First-principles data

compound, symmetry, method, remark, theoretical band-gap energy [eV]
YAgMnCl₆, "P3̄1c, #163", HSE06, -, 4.56
TbVO₂(SeO₃)₂, "P2₁/m, #11", HSE06, 4f levels left out, 2.75
Bi2SeCl, R-3m, HSE06, -, 0.00
Hf5TaRh4, P4/mmm, r2SCAN, -, 0.00
C₆H₇N₅O₄S, "P1̄, #2", HSE06, -, 4.43
LaPN₂, "C2/c, #15", HSE06, -, 1.82
lithium holmium tetraphosphate, "C2/c, #15", HSE06, 4f levels left out, 8.10
NiSc₂GeO₆, "R3, #146", HSE06, -, 5.37
ReO3-type ferric fluoride, "Pm3̄m, #221", HSE06, -, 5.58
Ba₂Au₃ZnSb₄, "P4̄m2, #115", r2SCAN+rVV10, -, 0.00
RaTcF₆, "R3̄m, #166", HSE06, -, 4.30
CaAgGe₂O₆, "C2/c, #15", HSE06, -, 2.01